Calculated properties

rev-vdW-DF2 predicts that the reaction (Cp)* → cyclo[CCHCHCHCH]* + H* on Rh(211) has a C–H distance in the transition state, breaking bond of 1.58 Å, a TS imaginary mode frequency with a frozen slab (absolute value) of 799 cm⁻¹, a q_ads(TS), net Bader charge of -0.29 e and a ZPE correction to the forward barrier of -0.19 eV.

binary-encounter-Bethe (BEB) theory on Hartree-Fock orbitals with an ωB97M-V threshold gives gaseous Sb(SiH3) (name: (silyl)antimony) (remark: not checked against measurements) a maximum total electron-impact ionization cross section of 10.0 Å² and an incident electron energy at maximum ionization cross section of 50 eV.

HSE06-D3(BJ)//r2SCAN+rVV10 gives the reaction SnH3* + H* → SnH2* + H2(g) (elimination from an adsorbed fragment; the group's H leaves with the other site's H) at the two atoms of one dimer (Ge-SnH3 and Ge-H) on otherwise H-covered Si(001)-2×1 (2.36 nm² cell) (remark: not checked against measurements; the path's product lies well above the lowest) a reverse barrier height measured from the adsorbed product state of 0.05 eV and an effective barrier with desorption included (largest climb from any state to a later one along the reaction path) of 1.78 eV.

binary-encounter-Bethe (BEB) theory on Hartree-Fock orbitals with an ωB97M-V threshold gives gaseous Sn(tBu)(NMe2)3 (name: (tert-butyl)tris(dimethylamido)tin) (remark: not checked against measurements) a maximum total electron-impact ionization cross section of 38.0 Å² and an incident electron energy at maximum ionization cross section of 74 eV.

CCSD(T)//ωB97X-D3(BJ) predicts that the gas-phase dissociation AlMeF2 → AlMeF + F (remark: not checked against measurements) has a ΔE_diss(0 K) of 6.86 eV.

r2SCAN+rVV10 predicts that Hf(OiPr)4 adsorbed on Si(100)-(2×1), with one Cl on each dimer atom (coverage 0.42 × 10¹⁴ cm⁻², molecular state) has a Bader charge on the adsorbate (net, positive for electron loss) of 0.01 e and an E_vac(after adsorption) − E_vac(before adsorption) of -0.24 eV.

RPBE predicts that Cl in fcc Cu at the Σ = 11 symmetric tilt boundary, GB plane (332), rotation axis [11̄0] (Γ = 1/1.20 atoms/nm²) (remark: the same calculation in r2SCAN missed its lab check) has a min E_seg vs. substitutional solute in bulk Cu (E_seg < 0: segregation favored) of -0.82 eV.

r2SCAN+rVV10 gives a 4-atom Mo cluster on hydroxylated monoclinic HfO2(-111), with 2.3 terminal OH and 2.3 bridging OH per nm² (unreacted with the surface) (remark: this method missed its lab check; rests on an intact structure that is metastable against reacting with the surface) an energy of the heaped or upright form less the flat-lying form of -0.03 eV.

CCSD(T)//ωB97X-D3(BJ) predicts that gaseous RuO2I (name: iododioxoruthenium) (remark: not checked against measurements; a ground state's spin is unsure) has a first adiabatic ionization energy of 9.73 eV.

B2GP-PLYP-D3(BJ)//ωB97X-D3(BJ) predicts that the gas-phase dissociation NbEtF4 → NbF4 + C2H5 (remark: not checked against measurements) has a ΔE_diss(0 K) of 2.24 eV.

transition-state theory on optB88-vdW//r2SCAN+rVV10 predicts that tricarbonyl(2,3-dimethylbutadiene)ruthenium adsorbed on a full inhibitor layer of trimethoxy(propyl)silane (bound by Si(nPr)(OMe)3 + H* → SiC5H13O2* + CH4O; 2.8 per nm²), less one molecule per cell, on amorphous SiO₂ surface with an OH density of 4.1 nm⁻² (surface cell area 1.45 nm²) (remark: not checked against measurements; one patch of a glass that a learned potential made; the slab has a lower form; with estimated vibrations) has a molecular desorption activation energy from the local Arrhenius slope at 250 °C of 1.07 eV, a log10 of the rate constant for non-dissociative desorption in s⁻¹ at 150 °C of 5.7, a log10 of the rate constant for non-dissociative desorption in s⁻¹ at 250 °C of 8.1 and a log10 of the rate constant for non-dissociative desorption in s⁻¹ at 350 °C of 9.8.

rev-vdW-DF2 predicts that cyclo[C(C(CH₃)₂)CHCHC(CH₃)CHCH](ads) + O(ads) → cyclo[C(C(CH₂)(CH₃))CHCHC(CH₃)CHCH](ads) + OH(ads) on Ru(101̄1) (remark: this method missed its lab check) has an activation energy relative to the separately adsorbed reactants of 1.17 eV.

r2SCAN+rVV10//rev-vdW-DF2 gives the reaction MoH2Cp2* + H* → MoHCp2* + H2* on Si-terminated tetragonal MoSi2(112) (remark: this method puts whole depositions too far uphill) a reaction energy at infinite separation of the adsorbed species of 0.14 eV.

r2SCAN predicts that the C_N–Oᵢ complex in β-trisilicon tetranitride (charge +1, Cs symmetry, local vibrational mode: the 2nd highest of 2, in a phonon gap) has a proportion of the vibrational mode's kinetic energy localised on the oxygen of the defect of 0.31, a fractional contribution to the mode kinetic energy from a Si neighbour 1.63 Å away from the O of the defect of 0.30, a proportion of the vibrational mode's kinetic energy localised on the carbon of the defect of 0.26 and a tilt of the defect O atom's oscillation direction away from the c-axis of 89 degrees.

rev-vdW-DF2 gives *OSiO → *SiO + *O on t-WSi₂(112) (tetragonal phase, Si-terminated) (remark: not checked against measurements; the surface itself rearranges) a reaction energy at infinite separation of the adsorbed species of 0.66 eV.

r2SCAN+rVV10 gives Hf(OMe)4 adsorbed on TiN(111), with a full layer of NH in the places of the next N (coverage 1.08 × 10¹⁴ cm⁻², molecular state) (remark: not checked against measurements; an idealized termination; counts from the monomer, though the vapour can be largely dimers) an E_ads (negative for stable adsorption) of -1.13 eV.

RPBE//r2SCAN+rVV10 gives the etch step (*C)2SiH2 + H(g) → (*C)SiH3 + *C• (H• breaking the Si-C back bond, from the Si side; once the site has reacted with 1 H2) on H-terminated 4H-SiC(0001) (one H per surface Si atom) (cell area 0.98 nm²) (remark: not checked against measurements; on the hexagonally stacked one of this polytype's two terraces; other bonds change too) a reaction energy from separated reactants to product of -0.20 eV.

B2GP-PLYP-D3(BJ)//ωB97X-D3(BJ) gives the gas-phase dissociative electron attachment e⁻ + CoCl2Br → CoCl2 + Br⁻ (remark: not checked against measurements) a thermochemical threshold at 0 K of -2.08 eV.

scalar-relativistic r2SCAN gives the isolated neutral Ag–W diatomic system (pair energy minus the sum of the isolated-atom energies, lowest state found) (remark: not checked against measurements) a potential energy of interaction with the atoms 0.4 Å apart of 7801.2 eV, a potential energy of interaction with the atoms 0.45 Å apart of 5386.7 eV, a potential energy of interaction with the atoms 0.5 Å apart of 3807.8 eV, a potential energy of interaction with the atoms 0.6 Å apart of 2054.9 eV, a potential energy of interaction with the atoms 0.7 Å apart of 1175.2 eV and a potential energy of interaction with the atoms 0.8 Å apart of 685.0 eV.

HSE06 gives O interstitial near the amorphous HfO₂/amorphous InGaZnO₄ interface (3.9 Å into the amorphous HfO2 from interface 1, bonded to 3 Hf + 1 O at charge +2, bonded to 3 Hf at charge -2, Fermi level at the VBM of amorphous InGaZnO4, against O2 molecules) (remark: one site in one model; includes a wider rearrangement of the stack; the defect moves or rebonds away from this site; not converged with the cell's size; its depth differs with its charge; not checked against measurements) a formation energy, charge state -2 of 4.10 eV.

HISS predicts that H interstitial near the amorphous Al₂O₃/amorphous InGa₃Zn₂O₈ interface (within amorphous InGa₃Zn₂O₈, 1.3 Å off interface 2, attached to 1 O in charge state q = +1, to 1 Ga and 1 In in charge state q = -1) (remark: one site in one model; one charge is only metastable; the same calculation in HSE06 missed its lab check) has a (+1/0) charge transition level above the VBM of amorphous InGa₃Zn₂O₈ of 6.26 eV.

HSE06 gives F on O's site in amorphous Ga-Zn oxide (Ga:Zn = 1:5) (at an O site originally bonded to Ga at 1.81 Å, Zn at 1.86 Å, Zn at 1.92 Å) (remark: a learned potential made the glass; not checked against measurements; one site in one model; the ion has left its site, so it's more like an interstitial near a neutral vacancy) a (+/−) level's depth below the conduction band minimum of -0.30 eV.

a collision-limit estimate on r2SCAN-D4//PBE0-D3(BJ) gives the gas-phase reaction Ge(OH)3 → Ge(OH)2 + OH (remark: not checked against measurements) an upper bound on log10(k∞/s⁻¹) at 200 °C of -6.8, an upper bound on log10(k∞/s⁻¹) at 300 °C of -2.7 and an upper bound on log10(k∞/s⁻¹) at 400 °C of 0.2.

r2SCAN+rVV10 predicts that Fe/GaSe monolayer with one upper-face Se monovacancy (one Fe atom, no substrate) (remark: not checked against measurements; leaving the opening costs more) has a permeation barrier across the sheet, referenced to the lowest-energy site of 2.64 eV.